First-principles data

Task: estimate the r2SCAN+rVV10 result for a freestanding HfO₂ membrane with (110) faces and 6 cation layers, derived from the tetragonal P42/nmc polymorph (pristine surface, fixed symmetry, indexed using lattice parameters 3.6, 3.6 and 5.2 Å) (remark: not checked against measurements; keeps its phase only while its symmetry is held).
Answer: spacing between cation layers 1 and 2 (counted from the surface, mean of both faces) 2.581 Å, spacing between cation layers 2 and 3 (counted from the surface, mean of both faces) 2.550 Å and spacing between cation layers 3 and 4 (counted from the surface, mean of both faces) 2.537 Å

Task: estimate the r2SCAN+rVV10 result for a Pca2_1 ZrO₂ (011) slab in vacuum (8 cation layers) (c as polar axis, positive polar surface functionalized with OH⁻ and negative one with H⁺, areal density 2 per 38 Å² each) (remark: not checked against measurements).
Answer: spacing between cation layers 1 and 2 (counted from the polarization's positive face) 1.530 Å, spacing between cation layers 2 and 3 (counted from the polarization's positive face) 1.845 Å, spacing between cation layers 3 and 4 (counted from the polarization's positive face) 1.708 Å, spacing between cation layers 4 and 5 (counted from the polarization's positive face) 1.731 Å, spacing between cation layers 5 and 6 (counted from the polarization's positive face) 1.727 Å and spacing between cation layers 6 and 7 (counted from the polarization's positive face) 1.810 Å

Task: estimate the r2SCAN+rVV10 result for a free-standing Hf₀.₅Zr₀.₅O₂ slab (parent phase: monoclinic P21/c, orientation: (100), cation layers: 6) (alternating Hf/Zr layers, NH substituted for O at 1 site(s) per 27 Å² cell on each side) (remark: not checked against measurements).
Answer: spacing between cation layers 1 and 2 (counted from the surface, mean of both faces) 2.131 Å, spacing between cation layers 2 and 3 (counted from the surface, mean of both faces) 2.784 Å and spacing between cation layers 3 and 4 (counted from the surface, mean of both faces) 2.246 Å